First-principles data

osmium monosilicide (Pm-3m); PBEsol + non-self-consistent spin-orbit coupling on rescaled r2SCAN geometries; bulk density of states at the Fermi energy 0.122 states/(eV atom)